DFT results

compound  space group  case  method  formation enthalpy [eV]
ordered Al1.5In0.5O3  #146  neutral O monovacancy (4-fold site), 40-atom supercell, elemental reference states  SevenNet-l3i5 (machine-learned potential)  5.2